Calculated properties

We ran hybrid DFT (HSE06) on KTl3F4 (Pm) and found that its theoretical electronic band gap is 3.89 eV.

When Cd3HgSe4 (R3m, rhombohedral) is calculated with r²SCAN+rVV10, the theoretical electronic band gap is 0.41 eV.

When Ge2LaMgRh (I-4m2, tetragonal) is calculated with HSE03, the theoretical electronic band gap is 0.00 eV.

When barium carbide (BaC2) (C2/c, monoclinic) is calculated with hybrid DFT (HSE06), the theoretical electronic band gap is 3.06 eV.

When BiNi6V (P4/mmm, tetragonal) (biaxially strained by -3% in the (001) plane) is calculated with DFT (r2SCAN), the theoretical electronic band gap is 0.00 eV.

When Ba2Mg4P2SbAs (I4mm) is calculated with DFT (r2SCAN), the theoretical electronic band gap is 1.37 eV.

When Y3GaN (Pm-3m) (+1.6% uniaxial strain along [001], other dimensions held) is calculated with DFT (PBEsol), the theoretical electronic band gap is 0.00 eV.

When CInNbTa (P-3m1, trigonal) is calculated with WC, the theoretical electronic band gap is 0.00 eV.

We ran GLLB-SC on Zn2AlBiO6 (R3) (-2% biaxial strain in the (11-20) plane) and found that its theoretical electronic band gap is 2.39 eV.

We ran hybrid DFT (HSE06) on CuMoRu5W (Amm2, orthorhombic) (constrained to the WMoRu5Ag lattice) and found that its theoretical electronic band gap is 0.00 eV.

When MgZn2S3 (P31m) is calculated with evGW@r²SCAN, the theoretical electronic band gap is 4.53 eV.

We ran evGW0@r²SCAN on Bi2SSeTe (P21/m, monoclinic) and found that its theoretical electronic band gap is 0.75 eV.

When Al6Co4MoW (I4/mmm, tetragonal) is calculated with hybrid DFT (HSE06), the theoretical electronic band gap is 0.00 eV.

When AgGa2LiTe4 (I-4, tetragonal) is calculated with MS2, the theoretical electronic band gap is 1.35 eV.

When SrPbO2 (Pmc21) is calculated with r²SCAN+rVV10, the theoretical electronic band gap is 1.72 eV.

When gallium vanadate (GaVO4) (F-43m, cubic) (constrained to the AlVO4 lattice) is calculated with DFT (r2SCAN), the theoretical electronic band gap is 4.21 eV.